RuCoLaO6 (P312) was studied in r²SCAN+U, where its worst-axis ρ0λ equals 48.0 ×10⁻¹⁶ Ω m² and its transport spin polarisation equals 100 %.
La2Pd4AuSi3 (P-4m2) was studied in r²SCAN, where its volume-specific absorption cross-section σ_abs/V of a small sphere in H₂O (400–700 nm) equals 24 μm²/μm³ and its volume-specific absorption cross-section σ_abs/V of a small sphere in H₂O (700–1350 nm) equals 6.5 μm²/μm³.